We ran HSE06 on Cu₃PtY₂La₂ (space group Pmm2) (ordered Pmm2 structure with 50% unlike-atom pairs) (remark: doubtful: it includes the strain energy of another functional's geometry) and found that its total energy with respect to the Pmm2 configuration with 75% unlike-atom pairs is -1.678 meV/atom.
We ran GW (G₀W₀@r2SCAN) on Cu₂CaO₂ (space group I4₁/amd) and found that its calculated E_gap is 1.91 eV.
When TaZrHfTiSe₈ (space group Cm) (under 2 GPa pressure) is calculated with BEEF-vdW, the mean atomic volume is 23.4 Å³/atom.
When C₂H₄O₂SSe (space group Pc) is calculated with HSE06+D3(BJ), the average electron effective mass is 1.02 m0.
When GaV₃C (space group Pm3̄m) (in the unit cell of Ti₃GaC) is calculated with r2SCAN, the total magnetic moment per atom is 0.91 Bohr magnetons per atom.
We ran r2SCAN on In2GaP2As (space group Immm) (at 5 GPa) and found that its a-axis lattice constant is 3.728 angstrom, its b-axis lattice constant is 5.344 angstrom, its lattice parameter c is 11.49 angstrom, its calculated density is 6.327 g/cm^3, its average distance from each atom to its closest neighbor is 2.623 angstrom and its min. In–1NN distance is 2.687 angstrom.
When TaLiO₂ (space group P6₃/mmc) is calculated with LDA (remark: without LO-TO splitting), the highest Γ-point phonon frequency is 693 cm^-1.
When NbMo₃Se₈ (space group P6̄m2) is calculated with r2SCAN+D3(BJ), the mean atomic volume is 20.8 Å³/atom.
When B₃N₂P (space group Fmm2) is calculated with HSE06+D3(BJ), the calculated E_g^dir is 1.486 eV.
When PbBiF₇ (space group P1̄) is calculated with r2SCAN+rVV10, the mean atomic volume is 15.2 Å³/atom.
When Ti2I5Br (space group Amm2) (+3% biaxial strain in the (001) plane) is calculated with HSE06+D3, the maximum distance from Br to its first-shell neighbors is 2.518 angstrom and the out-of-plane strain ε_⊥ for the (001) orientation is -1.224 %.
When a two-dimensional crystal of InSiTe₃ is calculated with r2SCAN, the m_h* (harmonic average over directions) is 0.349 m0.
When C2H5NO2 (space group P21) (at 4 GPa) is calculated with HSE06+BSE, the lowest direct exciton binding energy is 3.240 eV, the first bright exciton energy E_X is 5.805 eV and the refractive index at λ = 589 nm from the Bethe–Salpeter equation is 1.761.
When C₅₂H₄₆Se₄ (space group P1̄) is calculated with HSE06+D3, the calculated E_g^dir is 2.721 eV.
When Ta2IrCo3Ni2 (space group Cmmm) is calculated with r2SCAN, the formation energy per atom is -0.30 eV/atom.
We ran PBEsol on Mn₂Ba₃S₆ (space group I4/mmm) (FM spin arrangement) and found that its a-axis lattice constant is 4.622 angstrom, its lattice parameter c is 24.81 angstrom, its calculated density is 4.476 g/cm^3 and its average distance from each atom to its closest neighbor is 2.536 angstrom.
We ran HSE06 on dialuminium titanium pentaoxide (space group Pnnm) and found that its calculated E_gap is 5.64 eV.
When Sn₂Ni₅ (space group P4/mmm) (in the unit cell of Pt₅Sn₂) is calculated with MACE-MPA-0 (machine-learned potential), the second-order elastic constant C44 is 15.81 GPa, the Poisson's ratio (Voigt–Reuss–Hill average) is 0.175, the polycrystalline longitudinal elastic wave velocity v_l is 2.486 km s⁻¹, the S-wave velocity of the polycrystalline material is 1.560 km s⁻¹ and the Debye temperature Θ_D from the average sound velocity is 194.9 K.
When Ga₃Al₃Mn₂ (space group C222) is calculated with HISS, the electronic DOS in a window of about ±0.2 eV centered on the Fermi energy is 0.318 states/eV per atom, the spin polarization P close to the Fermi level is -13.45 % and the maximum local spin moment is 3.803 μ_B.
We ran PET-MAD-S 1.6 (machine-learned potential) on GaTaHfC (space group P3̄m1) (remark: without LO-TO splitting) and found that its highest Γ-point phonon frequency is 600 cm^-1.
When Ta2Nb5 (space group C2/m) is calculated with mBEEF, the mean atomic volume is 17.5 Å³/atom.
When Ni₃CoSiGe (space group P3m1) (under 9 GPa pressure) is calculated with LDA, the electronic DOS in a window of about ±0.2 eV centered on the Fermi energy is 0.526 states/eV per atom.
When In₇Pd₃ (space group Im3̄m) (-1.2% strain applied along the [001] axis) is calculated with PBEsol (remark: doubtful), the electronic DOS in a window of about ±0.4 eV centered on the Fermi energy is 0.285 states/eV per atom.
We ran rev-vdW-DF2 on Al₂In₄N₃Sb₃ (space group P3m1) (under 1.5 GPa pressure) and found that its calculated E_gap is 0.00 eV.